DFT results

When RbTh₂P₃O₁₂ (space group R3̄c) is calculated with r2SCAN, the formation energy is -3.09 eV/atom.

We ran r2SCAN on Pt₂HgSe₃ (space group P3̄m1) and found that its least plasma energy over polarisations is 1.35 eV and its transmittance of daylight through a film 200 nm thick is 0.0 %.

When Cu₂YLiSb₂ (space group P3̄m1) is calculated with r2SCAN, the volume is 19.5 Å³/atom.

When InZnCu₂ (space group Pnma) is calculated with r2SCAN, the volume is 14.6 Å³/atom.

We ran PET-OMAD, anharmonic (SCPH), on a structure that the potential relaxed and DFT didn't on Zn₂Ir₄ReLi (space group P6̄m2) (temperature: 300) and found that its lowest static frequency in the superlattice at 300 K by SCPH in a learned potential is 13 cm⁻¹, its static frequency of the softest mode that doubles the cell at 300 K by SCPH in a learned potential is 13 cm⁻¹, its anharmonicity σ at 300 K by SCPH in a learned potential is 0.20, its vibrational free energy at 300 K by SCPH in a learned potential is -22.8 meV per atom and its temperature from which it is stable by SCPH in a learned potential is 0.0 K.

In experiments on LiIO3 (P63), the formation enthalpy is -120.31 kcal/mol (298 K). We ran r2SCAN+D4 on LiIO3 (space group P63) and found that its formation energy is -1.04 eV/atom.

When In₃Th₄ (space group I4̄3d) is calculated with r2SCAN, the density is 9.64 g/cm³, the cohesive energy is 4.65 eV/atom and the states at Fermi level is 0.982 per eV per atom.

When Al₂HgO₄ (space group Fd3̄m) is calculated with HSE06, the calculated band gap is 2.95 eV.

When NaPtIn2 (space group Fm-3m) (wavelength: 633, thickness: 10) is calculated with PBE, the yellowness b* is 9, the chroma C* is 11, the share of sunlight that a flat surface absorbs is 31 %, the share of daylight that a film 10 nm thick passes is 22 % and the width of the hyperbolic range of photon energy is 0.00 eV.

We ran HSE06 on AlBiO₃ (space group Cmcm) and found that its net magnetic moment is 0.00 μB/atom.

When NaCaHg (space group Pnma) is calculated with PBEsol, the formation energy is -0.33 eV/atom.

We ran r2SCAN+rVV10 on Ba3GaS4Cl (space group I4/mcm) and found that its formation energy is -2.20 eV/atom.

We ran PBEsol on Ti₂Mg₂C (space group R3̄m) and found that its phonon-limited resistivity at 300 K is 28.2 μΩ cm.

Measurements on GeTe (R3m) find an optical gap of 0.5 eV. We ran HSE06 on germanium telluride (space group I4mm) and found that its calculated band gap is 0.65 eV.

We ran r2SCAN+rVV10 on GeN₂H₄ (space group Pbcn) and found that its net magnetic moment is 0.00 μB/atom.

We ran r2SCAN+rVV10 on Tl4BaI6 (space group I4/mmm) and found that its shear modulus is 9.1 GPa and its Young's modulus is 23.9 GPa.